Relaxed structures from a DFT study of interstitial F in Al2SbAs (P-4m2)

They can include metastable forms and reference structures, such as a clean host or a free molecule. Learned potentials proposed many of the starting structures, and made any amorphous part.

A periodic cell (Al48As24FSb24, atomic moments summing to 0.5 μB), relaxed in r2SCAN+rVV10 with forces of up to 0.23 eV/Å left:
97
Lattice="0 8.3578 11.8363 8.3578 -12.5367 0 8.3578 12.5367 0" pbc="T T T"
Sb 8.358 -4.22 0.012
Sb 4.165 0.001 0.002
Sb 8.355 -8.549 0.085
Sb 8.356 8.558 0.091
Al 8.365 -6.357 1.589
Al 4.21 -2.103 1.585
Al 8.366 -2.102 1.602
Al 12.539 -2.089 1.585
Al 4.213 2.108 1.579
Al 8.367 2.109 1.585
Al 12.537 2.094 1.582
Al 4.187 6.273 1.585
Al 12.542 6.265 1.583
Al 8.364 6.353 1.578
Al 8.385 -10.806 1.775
Al 8.384 10.813 1.775
F 8.495 12.543 2.711
As 6.289 2.091 2.947
As 10.447 2.085 2.94
As 6.277 6.273 2.946
As 10.448 6.257 2.946
As 6.271 -6.275 2.951
As 10.455 -6.262 2.951
As 6.281 -2.089 2.959
As 10.454 -2.087 2.952
As 2.17 2.144 2.967
As 14.586 2.092 2.973
As 10.525 10.405 2.974
As 6.228 10.452 2.979
Al 6.271 -4.185 4.313
Al 10.456 -4.175 4.314
Al 2.026 0.01 4.266
Al 6.242 0.004 4.324
Al 10.438 0.003 4.315
Al 2.118 4.205 4.331
Al 6.282 4.178 4.307
Al 10.442 4.167 4.306
Al 14.618 4.178 4.318
Al 10.467 8.331 4.319
Al 6.267 8.356 4.312
Al 14.595 0.008 4.356
Sb 8.362 -4.18 5.906
Sb 4.126 0.023 5.89
Sb 8.344 0.007 5.901
Sb 12.508 0.018 5.938
Sb 0.004 4.168 5.899
Sb 4.207 4.173 5.921
Sb 8.361 4.184 5.916
Sb 12.521 4.161 5.909
Sb 4.185 8.36 5.914
Sb 8.362 8.372 5.905
Sb 12.543 8.355 5.92
Sb 8.344 12.544 5.949
Al 8.365 -6.277 7.495
Al 8.361 -2.087 7.497
Al 4.187 2.078 7.526
Al 8.36 2.085 7.512
Al 12.531 2.097 7.544
Al 4.21 6.261 7.499
Al 8.361 6.28 7.508
Al 12.523 6.25 7.492
Al 8.364 10.449 7.527
Al 4.194 10.458 7.5
Al 12.524 10.476 7.475
Al 8.366 14.636 7.53
As 6.249 -2.062 8.829
As 10.463 -2.07 8.843
As 2.115 6.245 8.838
As 14.611 6.24 8.833
As 6.284 2.071 8.888
As 10.43 2.074 8.898
As 6.281 6.268 8.883
As 10.444 6.263 8.875
As 6.271 10.448 8.883
As 10.455 10.45 8.878
As 6.279 14.658 8.893
As 10.448 14.655 8.897
Al 2.151 8.355 10.144
Al 14.549 8.358 10.121
Al 6.278 4.164 10.236
Al 10.44 4.169 10.242
Al 6.261 8.358 10.246
Al 10.452 8.356 10.234
Al 10.452 12.548 10.232
Al 6.272 12.554 10.229
Al 6.306 -0.024 10.268
Al 10.411 -0.024 10.274
Al 2.056 4.205 10.279
Al 14.663 4.206 10.28
Sb 8.338 -4.175 11.566
Sb 4.186 4.177 11.823
Sb 12.533 4.185 11.828
Sb 8.358 8.359 11.827
Sb 12.543 8.36 11.824
Sb 4.184 12.547 11.819
Sb 12.539 12.537 11.824
Sb 8.359 12.585 11.828

A periodic cell (Al24As12FSb12, net moment 1 μB), relaxed in HSE06 with forces of up to 0.29 eV/Å left:
49
Lattice="-4.1789 -8.3578 -5.9181 4.1789 -8.3578 5.9181 -8.3578 4.1789 5.9181" pbc="T T T"
Al -4.106 -6.571 -4.098
F -3.987 -8.314 -3.187
As -6.278 -6.226 -2.928
Al -2.014 -12.552 -1.57
Al -6.264 -8.319 -1.556
Al -2.108 -8.299 -1.634
Al -6.239 -4.139 -1.581
Al -2.031 -4.078 -1.555
Sb -4.129 -12.488 -0.012
Sb -8.349 -8.313 0.025
Sb -4.152 -8.302 0.033
Sb -8.329 -4.136 0.023
Sb -4.146 -4.145 0.013
Sb 0.037 -3.938 0.068
Al 0.017 -10.47 1.568
Al -4.118 -10.399 1.581
Al -8.293 -6.235 1.613
Al -4.141 -6.225 1.621
Al 0.016 -6.159 1.567
Al -4.151 -2.053 1.599
Al -8.29 -2.027 1.597
Al 0.077 -1.702 1.818
As -6.208 -10.395 2.923
As -2.045 -10.421 2.962
As -10.317 -6.278 3.024
As -6.223 -6.232 2.991
As -2.043 -6.218 2.963
As -10.318 -1.974 3.009
As -6.226 -2.036 2.982
As -2.092 -2.05 2.988
Al -6.147 -12.503 4.219
Al 2.042 -8.327 4.197
Al -6.246 -8.342 4.337
Al -2.033 -8.318 4.304
Al -6.251 -4.133 4.336
Al -2.053 -4.137 4.325
Al -6.258 0.063 4.343
Sb -4.125 -8.322 5.895
Sb 0.053 -8.332 5.907
Sb -8.361 -4.136 5.911
Sb -4.147 -4.138 5.917
Sb -8.309 -8.511 5.983
Al -4.136 -6.236 7.488
Al 0.051 -6.23 7.477
Al -4.143 -2.053 7.507
As -6.247 -6.252 8.82
As -2.031 -6.253 8.833
As -6.257 -2.04 8.829
Sb -4.148 -4.136 11.568

A periodic cell (Al24As12FSb12, charge +1), relaxed in DD-RSH-CAM with forces of up to 0.54 eV/Å left:
49
Lattice="-4.1789 -8.3578 -5.9181 4.1789 -8.3578 5.9181 -8.3578 4.1789 5.9181" pbc="T T T"
Sb -4.19 -8.33 -5.884
As -6.269 -6.222 -2.951
As -2.107 -10.456 -2.929
As -2.098 -6.271 -2.914
Al -2.081 -12.532 -1.566
Al -2.095 -8.365 -1.569
Al -6.265 -8.319 -1.605
Al -2.077 -4.177 -1.565
Al -6.275 -4.142 -1.586
Sb -4.181 -12.489 0.018
Sb -4.189 -8.335 0.005
Sb 0.002 -8.339 0.018
Sb -8.353 -4.361 0
Sb -4.184 -4.144 -0.009
Sb 0.006 -12.5 0.051
Al 0.005 -14.609 1.619
Al -4.193 -10.401 1.606
Al -0.041 -10.402 1.633
Al -8.43 -6.404 1.582
Al -4.188 -6.231 1.56
Al 0.056 -6.223 1.557
Al -4.194 -2.075 1.591
Al -0.007 -2.064 1.617
Al -8.378 -2.385 1.716
As -6.327 -6.179 2.859
As -2.046 -6.167 2.862
As -6.25 -10.388 3.01
As -2.138 -10.377 3.01
As 2.101 -6.264 2.982
As -6.279 -2.06 2.961
As -2.107 -2.041 2.952
As 2.023 -10.411 3.05
Al -6.375 -8.203 4.243
Al -2.016 -8.204 4.236
Al -6.306 -4.159 4.303
Al -2.043 -4.132 4.282
Al -6.275 0.025 4.327
Al -6.271 -12.469 4.381
Al 2.057 -8.313 4.388
Sb -4.197 -7.614 5.641
Sb -4.162 -4.28 5.856
Sb -4.178 -0.13 5.902
Sb -8.338 0.051 5.921
Sb -0.045 -8.312 5.966
F -4.302 -9.689 6.253
Al 0.004 -6.208 7.523
Al -4.165 -2.168 7.559
Al -4.191 -6.176 7.789
As -2.039 -6.205 8.953

A periodic cell (Al24As12FSb12, net moment 1 μB), relaxed in DD-RSH-CAM with forces of up to 0.22 eV/Å left:
49
Lattice="-4.1789 -8.3578 -5.9181 4.1789 -8.3578 5.9181 -8.3578 4.1789 5.9181" pbc="T T T"
Al -4.108 -6.636 -4.06
F -4.029 -8.299 -3.246
As -6.284 -6.223 -2.922
Al -2.004 -12.557 -1.564
Al -2.05 -8.309 -1.59
Al -6.238 -4.133 -1.577
Al -6.27 -8.31 -1.546
Al -2.018 -4.084 -1.544
Sb -4.124 -12.492 -0.017
Sb -8.355 -8.31 0.032
Sb -4.14 -8.3 0.018
Sb -8.332 -4.134 0.019
Sb -4.143 -4.142 0.014
Sb 0.048 -12.735 0.08
Sb 0.038 -3.892 0.09
Al 0.021 -10.497 1.559
Al -4.115 -10.399 1.568
Al -8.302 -6.229 1.609
Al -4.146 -6.227 1.616
Al 0.018 -6.137 1.553
Al -8.299 -2.027 1.592
Al -4.159 -2.047 1.598
Al 0.064 -1.613 1.863
As -6.202 -10.398 2.914
As -2.042 -10.421 2.956
As -10.326 -6.265 3.035
As -6.23 -6.242 2.99
As -2.041 -6.212 2.954
As -10.319 -1.991 3.024
As -6.235 -2.033 2.984
As -2.104 -2.038 2.997
Al -6.141 -12.505 4.208
Al 2.03 -8.334 4.18
Al -6.256 -8.351 4.343
Al -2.029 -8.315 4.298
Al -6.245 -4.137 4.33
Al -2.048 -4.137 4.327
Al -6.267 0.066 4.356
Sb -4.124 -8.327 5.884
Sb 0.055 -8.331 5.902
Sb -8.324 -4.139 5.939
Sb -4.143 -4.14 5.913
Al -4.136 -6.242 7.478
Al 0.049 -6.233 7.471
Al -4.141 -2.055 7.501
As -6.248 -6.267 8.815
As -2.03 -6.259 8.828
As -6.258 -2.036 8.823
Sb -4.152 -4.136 11.53

A periodic cell (Al24As12FSb12, charge +1), relaxed in HSE06 with forces of up to 0.17 eV/Å left:
49
Lattice="-4.1789 -8.3578 -5.9181 4.1789 -8.3578 5.9181 -8.3578 4.1789 5.9181" pbc="T T T"
Sb -4.19 -8.328 -5.882
As -6.269 -6.226 -2.952
As -2.108 -10.457 -2.932
As -2.101 -6.272 -2.911
Al -2.083 -12.531 -1.562
Al -2.095 -8.367 -1.563
Al -6.265 -8.323 -1.599
Al -2.075 -4.176 -1.559
Al -6.274 -4.145 -1.582
Sb -4.181 -12.49 0.018
Sb 0.004 -12.497 0.048
Sb -4.188 -8.335 0.005
Sb 0.002 -8.336 0.018
Sb -8.354 -4.359 -0.001
Sb -4.182 -4.143 -0.01
Al 0.004 -14.606 1.613
Al -4.193 -10.401 1.603
Al -0.039 -10.4 1.626
Al -8.428 -6.398 1.578
Al -4.188 -6.23 1.553
Al 0.054 -6.223 1.553
Al -4.197 -2.075 1.586
Al -0.008 -2.063 1.61
Al -8.38 -2.394 1.72
As -6.325 -6.179 2.861
As -2.047 -6.165 2.863
As -2.107 -2.044 2.95
As -6.251 -10.391 3.011
As -2.135 -10.377 3.01
As 2.025 -10.411 3.048
As 2.1 -6.264 2.982
As -6.279 -2.064 2.964
Al -6.375 -8.202 4.246
Al -2.013 -8.202 4.239
Al -6.305 -4.161 4.311
Al -2.044 -4.131 4.289
Al -6.275 0.022 4.335
Al -6.272 -12.474 4.386
Al 2.062 -8.314 4.391
Sb -4.196 -7.61 5.639
Sb -4.162 -4.274 5.857
Sb -4.178 -0.123 5.904
Sb -8.338 0.049 5.922
Sb -0.04 -8.313 5.963
F -4.304 -9.69 6.253
Al 0.003 -6.211 7.518
Al -4.166 -2.161 7.552
Al -4.191 -6.168 7.779
As -2.042 -6.209 8.951

A periodic cell (Al24As12FSb12, atomic moments summing to 0.5 μB), relaxed in HSE06 with forces of up to 0.26 eV/Å left:
49
Lattice="-4.1789 -8.3578 -5.9181 4.1789 -8.3578 5.9181 -8.3578 4.1789 5.9181" pbc="T T T"
Al -4.106 -6.572 -4.1
F -3.986 -8.316 -3.188
As -6.279 -6.228 -2.93
Al -2.012 -12.55 -1.567
Al -6.262 -8.32 -1.553
Al -2.109 -8.299 -1.63
Al -6.24 -4.139 -1.58
Al -2.031 -4.077 -1.552
Sb -4.129 -12.488 -0.014
Sb -8.346 -8.313 0.025
Sb -4.151 -8.302 0.032
Sb -0.004 -8.313 -0.008
Sb -8.328 -4.137 0.022
Sb -4.146 -4.143 0.01
Sb 0.036 -3.942 0.065
Al 0.018 -10.468 1.565
Al -4.12 -10.4 1.576
Al -8.291 -6.236 1.608
Al -4.144 -6.224 1.615
Al 0.017 -6.16 1.564
Al -4.152 -2.053 1.594
Al -8.291 -2.028 1.593
Al 0.078 -1.705 1.816
As -6.207 -10.397 2.925
As -2.046 -10.42 2.96
As -10.314 -6.276 3.024
As -6.224 -6.233 2.993
As -2.044 -6.218 2.96
As -2.093 -2.051 2.987
As -10.319 -1.974 3.009
As -6.227 -2.036 2.983
Al -6.149 -12.504 4.225
Al 2.046 -8.324 4.205
Al -6.244 -8.343 4.344
Al -2.035 -8.317 4.308
Al -6.252 -4.133 4.342
Al -2.054 -4.138 4.329
Al -6.256 0.063 4.348
Sb -4.125 -8.321 5.898
Sb 0.052 -8.332 5.905
Sb -4.148 -4.137 5.918
Sb -8.309 -8.507 5.981
Al -4.136 -6.234 7.485
Al 0.05 -6.23 7.471
Al -4.142 -2.052 7.503
As -2.031 -6.254 8.833
As -6.246 -6.248 8.823
As -6.256 -2.039 8.831
Sb -4.146 -4.138 11.572

A periodic cell (Al24As12FSb12, charge -1), relaxed in HSE06 with forces of up to 0.15 eV/Å left:
49
Lattice="-4.1789 -8.3578 -5.9181 4.1789 -8.3578 5.9181 -8.3578 4.1789 5.9181" pbc="T T T"
Al -4.105 -6.402 -4.267
F -3.881 -8.384 -3.018
As -6.253 -6.269 -2.963
Al -2.349 -8.357 -1.826
Al -2.035 -12.604 -1.6
Al -6.215 -8.367 -1.594
Al -6.24 -4.187 -1.599
Al -2.035 -4.114 -1.591
Sb -0.145 -8.344 -0.116
Sb 0.019 -12.616 0.033
Sb -4.147 -12.53 -0.014
Sb -8.335 -4.181 -0.004
Sb -4.146 -4.185 -0.006
Sb 0.019 -4.068 0.042
Sb -4.179 -8.349 0.077
Al -0.002 -10.428 1.49
Al 0.002 -6.261 1.488
Al -4.146 -10.452 1.599
Al -8.292 -6.296 1.567
Al -4.149 -6.254 1.621
Al -8.303 -2.07 1.568
Al -4.149 -2.094 1.585
Al 0.085 -1.907 1.678
As -6.244 -10.455 2.938
As -2.039 -6.259 2.947
As -10.347 -1.978 2.95
As -2.047 -10.458 2.95
As -10.327 -6.378 2.954
As -6.237 -6.266 2.977
As -6.237 -2.083 2.96
As -2.068 -2.1 2.953
Al 2.099 -8.361 4.248
Al -6.227 -12.548 4.279
Al -6.269 -8.372 4.331
Al -2.048 -8.355 4.297
Al -6.32 -4.172 4.343
Al -2.066 -4.176 4.313
Al -6.276 0.009 4.337
Sb -4.139 -8.357 5.881
Sb 0.042 -8.368 5.897
Sb -4.178 -4.18 5.888
Sb -4.151 -0.007 5.886
Al -4.159 -6.267 7.474
Al 0.036 -6.271 7.481
Al -4.16 -2.091 7.477
As -6.272 -6.255 8.81
As -2.059 -6.282 8.84
As -6.273 -2.109 8.813
Sb -4.157 -4.167 11.712

A periodic cell (Al24As12FSb12, charge +1), relaxed in DD-RSH-CAM with forces of up to 0.15 eV/Å left:
49
Lattice="-4.1789 -8.3578 -5.9181 4.1789 -8.3578 5.9181 -8.3578 4.1789 5.9181" pbc="T T T"
Sb -4.187 -8.335 -5.881
As -2.107 -10.455 -2.925
As -2.097 -6.28 -2.914
As -6.268 -6.234 -2.943
Al -6.263 -8.332 -1.573
Al -6.267 -4.155 -1.559
Al -2.081 -12.531 -1.541
Al -2.095 -8.368 -1.539
Al -2.075 -4.18 -1.542
Sb -4.175 -12.499 0.027
Sb 0.01 -12.508 0.048
Sb -4.188 -8.339 0.017
Sb 0.004 -8.344 0.022
Sb -8.362 -4.339 -0.015
Sb -4.179 -4.143 -0.001
Al -4.183 -6.232 1.545
Al 0.053 -6.23 1.544
Al 0.003 -14.614 1.602
Al -4.187 -10.409 1.595
Al -0.027 -10.413 1.61
Al -8.428 -6.364 1.564
Al -4.196 -2.074 1.579
Al -0.005 -2.072 1.596
Al -8.393 -2.379 1.673
As -6.328 -6.172 2.863
As -2.043 -6.167 2.878
As -6.256 -10.395 3.006
As -2.124 -10.39 3.01
As 2.042 -10.419 3.038
As 2.099 -6.266 2.991
As -6.294 -2.063 2.954
As -2.102 -2.051 2.959
Al -6.388 -8.202 4.244
Al -2.001 -8.212 4.25
Al -6.305 -4.153 4.329
Al -2.048 -4.133 4.323
Al -6.281 -12.485 4.39
Al 2.068 -8.324 4.405
Al -6.278 0.019 4.351
Sb -4.2 -7.648 5.608
Sb -4.171 -4.233 5.872
Sb -4.181 -0.084 5.907
Sb -8.34 0.038 5.924
Sb -0.034 -8.317 5.963
F -4.316 -9.64 6.249
Al 0.004 -6.22 7.511
Al -4.173 -2.123 7.533
Al -4.19 -6.161 7.716
As -2.057 -6.217 8.939

A periodic cell (Al24As12FSb12, atomic moments summing to 0.6 μB), relaxed in DD-RSH-CAM with forces of up to 0.31 eV/Å left:
49
Lattice="-4.1789 -8.3578 -5.9181 4.1789 -8.3578 5.9181 -8.3578 4.1789 5.9181" pbc="T T T"
Al -4.119 -6.599 -4.093
F -4.027 -8.343 -3.181
As -6.285 -6.227 -2.922
Al -2.011 -12.546 -1.554
Al -2.115 -8.307 -1.614
Al -6.233 -4.133 -1.567
Al -6.262 -8.322 -1.537
Al -2.035 -4.086 -1.547
Sb -4.127 -12.485 -0.012
Sb -8.343 -8.307 0.025
Sb -4.152 -8.302 0.032
Sb -8.322 -4.132 0.015
Sb -4.143 -4.138 0.009
Sb 0.035 -3.973 0.049
Al 0.027 -10.463 1.555
Al -4.119 -10.396 1.564
Al -8.294 -6.227 1.591
Al -4.139 -6.221 1.596
Al 0.025 -6.172 1.555
Al -8.298 -2.028 1.574
Al -4.154 -2.049 1.578
Al 0.063 -1.718 1.809
As -6.208 -10.396 2.928
As -2.041 -10.415 2.958
As -10.321 -6.273 3.016
As -6.222 -6.226 2.986
As -2.041 -6.218 2.958
As -2.104 -2.056 2.992
As -10.329 -1.991 3.004
As -6.233 -2.03 2.975
Al -6.154 -12.499 4.248
Al 2.061 -8.325 4.23
Al -2.032 -8.315 4.324
Al -2.054 -4.141 4.345
Al -6.236 -8.338 4.354
Al -6.247 -4.127 4.351
Al -6.249 0.069 4.359
Sb -4.122 -8.317 5.899
Sb 0.056 -8.325 5.905
Sb -8.355 -4.139 5.904
Sb -4.146 -4.134 5.918
Sb -8.304 -8.486 5.967
Al -4.134 -6.229 7.469
Al 0.05 -6.226 7.46
Al -4.139 -2.047 7.485
As -6.241 -6.247 8.827
As -2.031 -6.244 8.834
As -6.248 -2.041 8.836
Sb -4.141 -4.137 11.587

A periodic cell (Al24As12FSb12, charge -1), relaxed in DD-RSH-CAM with forces of up to 0.42 eV/Å left:
49
Lattice="-4.1789 -8.3578 -5.9181 4.1789 -8.3578 5.9181 -8.3578 4.1789 5.9181" pbc="T T T"
Al -4.106 -6.398 -4.273
F -3.876 -8.37 -2.978
As -6.256 -6.271 -2.964
Al -2.342 -8.35 -1.8
Al -2.026 -12.598 -1.589
Al -6.218 -8.364 -1.576
Al -6.242 -4.187 -1.59
Al -2.025 -4.119 -1.573
Sb -0.128 -8.348 -0.105
Sb -4.142 -12.535 -0.022
Sb -8.335 -4.183 -0.006
Sb -4.146 -4.185 -0.011
Sb 0.024 -4.073 0.049
Sb -4.178 -8.354 0.077
Al 0.005 -10.43 1.481
Al 0.007 -6.265 1.477
Al -8.308 -2.069 1.549
Al -4.153 -10.458 1.58
Al -8.302 -6.298 1.552
Al -4.153 -6.258 1.599
Al -4.146 -2.093 1.565
Al 0.084 -1.893 1.684
As -6.251 -10.459 2.937
As -2.051 -10.461 2.94
As -2.043 -6.261 2.938
As -10.347 -1.978 2.947
As -10.33 -6.368 2.96
As -6.242 -6.264 2.968
As -6.238 -2.083 2.95
As -2.072 -2.094 2.958
Al -6.232 -12.549 4.296
Al -6.269 -8.371 4.338
Al -2.048 -8.358 4.303
Al 2.106 -8.364 4.269
Al -6.32 -4.171 4.349
Al -2.065 -4.179 4.322
Al -6.281 0.008 4.347
Sb -8.332 -8.428 5.948
Sb -4.139 -8.357 5.873
Sb 0.039 -8.365 5.891
Sb -4.178 -4.182 5.881
Sb -4.159 -0.009 5.883
Al -4.162 -6.269 7.454
Al 0.033 -6.272 7.465
Al -4.165 -2.094 7.457
As -6.265 -6.259 8.819
As -2.065 -6.281 8.838
As -6.268 -2.11 8.821
Sb -4.154 -4.167 11.729

A periodic cell (Al24As12FSb12, atomic moments summing to 0.5 μB), relaxed in r2SCAN+rVV10 with forces of up to 0.33 eV/Å left:
49
Lattice="-4.1789 -8.3578 -5.9181 4.1789 -8.3578 5.9181 -8.3578 4.1789 5.9181" pbc="T T T"
As -2.125 -10.411 -2.954
As -2.204 -6.276 -2.934
As -6.331 -6.223 -2.936
Al -2.111 -12.501 -1.607
Al -6.303 -8.323 -1.598
Al -2.128 -8.342 -1.591
Al -6.301 -4.13 -1.563
Al -2.068 -4.141 -1.642
Sb -0.015 -12.509 -0.013
Sb -8.364 -8.322 0.038
Sb -4.22 -8.33 0.007
Sb -0.028 -8.312 -0.014
Sb -4.171 -4.137 -0.011
Sb -0.02 -4.128 0.025
Sb -8.379 -3.954 0.061
Al -0.076 -14.593 1.602
Al -4.229 -10.426 1.587
Al -0.042 -10.407 1.558
Al -4.216 -6.227 1.573
Al -0.022 -6.221 1.582
Al -8.41 -6.148 1.59
Al -4.203 -2.068 1.594
Al -0.044 -2.054 1.619
Al -8.408 -1.704 1.815
F -8.519 0.038 2.722
As -6.325 -10.452 2.932
As -2.117 -10.447 2.913
As -6.321 -6.208 2.92
As -2.11 -6.217 2.918
As 1.975 -10.362 2.985
As 2.052 -6.236 2.964
As -6.239 -2.061 3.005
As -2.133 -2.069 2.983
Al -6.373 -8.326 4.206
Al -2.039 -8.334 4.205
Al 2.037 -8.298 4.343
Al -6.276 -4.166 4.338
Al -2.136 -4.167 4.344
Al -6.287 -12.475 4.374
Al -6.265 0.043 4.361
Sb -4.199 -8.321 5.65
Sb -0.058 -8.323 5.939
Sb 4.13 -8.325 5.935
Sb -0.026 -4.15 5.909
Sb -4.214 -4.326 5.976
Al -0.044 -6.227 7.526
Al -4.231 -2.136 7.513
Al -4.229 -6.582 7.736
As -2.075 -6.205 8.936
